Computed values

With DFT-LDA, we obtain for perovskite SrZrO₃ with 1 Sr substituting for Zr and 1 O vacancy per 8 formula units (zero-stress geometry in P1, lowest-energy atomic arrangement found, axes chosen so that a_pc ≤ b_pc ≤ c_pc) (remark: not checked against measurements; includes local shifts around the defects) an average polar displacement of Zr along a of 0.062 angstrom, a mean Zr polar displacement along the b axis of 0.018 angstrom and a site-averaged Zr polar displacement δ_c of 0.037 angstrom.